With r2SCAN, we obtain for HfW2TiO8 (P2/m, monoclinic) ((001)-plane biaxial strain: -1.2%) a V/N of 11.3 Å³ per atom.

Calculations on Ta2SbVO10 (Pm, monoclinic) (at 5 GPa) with LDA yield a V/N of 11.2 Å³ per atom.

With PET-OMAD-S (machine-learned potential), we obtain for Cs2Au2Br3Cl3 (Fmm2, orthorhombic) ((100)-plane biaxial strain: -1.2%) a V/N of 30.3 Å³ per atom.

Calculations on TiReB (Fmmm) with PBE yield a V/N of 11.8 Å³ per atom.

Calculations on Sc2AlN3 (P-3m1, trigonal) (-1% strain applied along the [11-20] axis) with rVV10 yield a V/N of 10.6 Å³ per atom.

Calculations on Si2CGe (Cm, monoclinic) ((001)-plane biaxial strain: +1%) with PBEsol yield a V/N of 15.3 Å³ per atom.

With PBE, we obtain for V2PBr (Amm2, orthorhombic) a V/N of 18.1 Å³ per atom.

Calculations on BiMn2SbO6 (R3, rhombohedral) ((0001)-plane biaxial strain: +0.75%) with PET-OMat-S (machine-learned potential) yield a V/N of 13.2 Å³ per atom.